{"formula": "Mn6AlGa", "sg": "P4/mmm", "xc": "DFT-LDA", "magnetization M [μ_B/atom]": 0.6}
{"formula": "orthorhombic LaTi2AlO6", "sg": "No. 26", "case": "neutral O monovacancy (site 1 of 4), 40-atom cell", "xc": "HSE", "N(E) within ~0.4 eV of EF [states/eV per atom]": 0.244}
{"formula": "trigonal Sr2MgS3", "sg": "No. 164", "case": "(10-10) face, 3.5 Å film", "xc": "TASK", "E_vac − E_VBM [eV]": 3.5}
{"formula": "rhombohedral SrMo15", "sg": "No. 166", "case": "close pair", "xc": "r²SCAN", "closest separation of the Sr atom pair [Å]": 2.710}
{"formula": "UMoC2", "sg": "Pnma", "xc": "r²SCAN", "N(E) within ~0.4 eV of EF [states/eV per atom]": 0.938}
{"formula": "hexagonal La3IrNi2Sn3", "sg": "No. 189", "case": "(10-10) face, 6.4 Å film", "xc": "r²SCAN", "N(E) within ~0.2 eV of EF [states/eV per atom]": 0.646}
{"formula": "orthorhombic BaIr2In5", "sg": "No. 71", "case": "(010) face, 11.8 Å film", "xc": "GGA-PBEsol", "computed Eg [eV]": 0.0}
{"formula": "trigonal Ta10Ge7", "sg": "No. 162", "case": "(11-20) face, 7.7 Å film", "xc": "r2SCAN+rVV10+SOC", "N(E) within ~0.2 eV of EF [states/eV per atom]": 0.477}
{"formula": "tetragonal CeNiB4", "sg": "No. 139", "case": "neutral antisite Ni on the B sublattice (3-fold site), 24-atom cell", "xc": "WC", "N(E) within ~0.4 eV of EF [states/eV per atom]": 0.898}
{"formula": "SnSi7", "sg": "P21/m", "case": "In substituting for Sn, 1 in 8", "xc": "r²SCAN", "unit-cell edge length a [Å]": 6.879, "unit-cell parameter b [Å]": 3.855, "lattice constant c [Å]": 13.21, "mean distance between the dopant and its 4 nearest neighbours [Å]": 2.648, "volumetric strain based on volume per atom [%]": -0.503}
{"formula": "monoclinic Mg3Y4Ru2", "sg": "No. 10", "case": "(110) face, 6.8 Å film", "xc": "HSE", "N(E) within ~0.2 eV of EF [states/eV per atom]": 0.570}
{"formula": "hexagonal Zr4AlC3", "sg": "No. 194", "case": "neutral native C interstitial, 48-atom cell, from the pure elements", "xc": "PET-OMat-S (machine-learned potential)", "E_form [eV]": 0.3}
{"formula": "monoclinic CaMg6Cu6", "sg": "No. 12", "case": "neutral Cu monovacancy (site 1 of 2), 26-atom cell", "xc": "r²SCAN", "N(E) within ~0.4 eV of EF [states/eV per atom]": 0.392}
{"formula": "monoclinic Ag2Sn2SiGeSe8", "sg": "No. 5", "xc": "GGA-PBEsol", "crystallographic density Dx [g cm⁻³]": 5.009, "mean nearest-neighbour distance [Å]": 2.424, "unit-cell edge length a [Å]": 8.630, "unit-cell parameter b [Å]": 10.58, "lattice constant c [Å]": 8.611, "conventional-cell β [°]": 90.06}
{"formula": "orthorhombic CrFeIr2", "sg": "No. 25", "case": "substitutional W on the Cr site, 1 in 8", "xc": "r²SCAN", "remark": "doubtful", "unit-cell edge length a [Å]": 2.782, "unit-cell parameter b [Å]": 4.263, "lattice constant c [Å]": 4.547, "mean distance between the dopant and its 12 nearest neighbours [Å]": 2.685, "volumetric strain based on volume per atom [%]": 8.152}
{"formula": "tetragonal LaRhPdSbAs", "sg": "No. 129", "case": "(100) face, 13.4 Å film", "xc": "HSE", "N(E) within ~0.2 eV of EF [states/eV per atom]": 0.411}
{"formula": "RuFeIr3", "sg": "C2/m", "case": "(100) surface, 9.7 Å film", "xc": "TM", "magnetization M [μ_B/atom]": 0.5}
{"formula": "monoclinic CdHg3BeSTe4", "sg": "No. 6", "xc": "r2SCAN0", "remark": "doubtful: it includes the strain energy of another functional's geometry", "excess enthalpy over a mechanical mixture of R3m Cd4BeSTe4 and R3m Hg4BeSTe4 [meV per atom]": 5.249}
{"formula": "rock-salt barium oxide", "sg": "No. 225", "xc": "HSE", "computed widest band gap in the vicinity of the Fermi level [eV]": 3.287, "computed energy of the lowest unoccupied state relative to the highest occupied state [eV]": 3.287, "observed": "band gap = 3.98 eV (NaCl structure, 2 K, direct, at X)"}
{"formula": "monoclinic Sc6O5", "sg": "No. 12", "case": "neutral O monovacancy (site 2 of 3), 33-atom cell, O-rich", "xc": "MACE-MPA-0 (machine-learned potential)", "E_form [eV]": 6.0}
{"formula": "Pd2In3", "case": "(100) slab, about 11 Å thick, with Mg for the outermost In", "xc": "GGA-PBEsol", "N(E) within ~0.2 eV of EF [states/eV per atom]": 0.374}
{"formula": "Au8Ag3In2", "sg": "Cmmm", "case": "neutral Au-on-Ag antisite (12-fold site), 26-atom cell, from the pure elements", "xc": "rev-vdW-DF2", "remark": "doubtful: it includes the strain energy of another functional's geometry", "E_form [eV]": 0.1}
{"formula": "tetragonal Ti2IrPdCu2Al2", "sg": "No. 115", "case": "substitutional Au on the Pd site, 1 in 4", "xc": "r²SCAN", "substitution energy [eV]": 0.6}
{"formula": "trigonal Ba3Au2Zn2P4", "sg": "No. 164", "case": "substitutional Cu on the Zn site, 1 in 8", "xc": "r2SCAN+SOC", "N(E) within ~0.4 eV of EF [states/eV per atom]": 0.100}
{"formula": "hexagonal YIrBi", "sg": "No. 189", "xc": "MS0", "N(E) within ~0.2 eV of EF [states/eV per atom]": 0.511}
{"formula": "CuClI", "sg": "C2/m", "case": "sheet, 1 layer", "xc": "r2SCAN+D3(BJ)", "mean nearest-neighbour distance [Å]": 2.402, "vertical height h between the lowest and highest atoms [Å]": 3.580, "unit-cell edge length a [Å]": 3.430, "unit-cell parameter b [Å]": 7.192}
{"formula": "hexagonal Hf6CuGa2", "sg": "No. 189", "case": "neutral Ga monovacancy, 27-atom cell", "xc": "HSE", "N(E) within ~0.4 eV of EF [states/eV per atom]": 0.643}
{"formula": "tetragonal In4GeS3", "sg": "No. 139", "case": "(100) face, 5.6 Å film", "xc": "r²SCAN", "mean nearest-neighbour distance [Å]": 2.728, "distance between the top and bottom atomic planes of the slab [Å]": 4.014, "min. internuclear distance [Å]": 2.693}
{"formula": "Zr2NbAu", "sg": "P4/mmm", "case": "neutral Au-on-Nb antisite, 32-atom cell, from the pure elements", "xc": "BEEF-vdW", "remark": "doubtful: it includes the strain energy of another functional's geometry", "E_form [eV]": -0.5}
{"formula": "monoclinic Ni8Ga2Sb", "sg": "No. 12", "case": "(001) face, 16.4 Å film", "xc": "r²SCAN", "mean nearest-neighbour distance [Å]": 2.431, "distance between the top and bottom atomic planes of the slab [Å]": 15.54, "min. internuclear distance [Å]": 2.399}
{"formula": "trigonal NiCuIn3", "sg": "No. 156", "xc": "HSE", "N(E) within ~0.4 eV of EF [states/eV per atom]": 0.198}
{"formula": "triclinic Ge3PO4F3", "sg": "No. 1", "case": "neutral native F interstitial, 33-atom cell", "xc": "r²SCAN", "computed energy of the lowest unoccupied state relative to the highest occupied state [eV]": 1.467}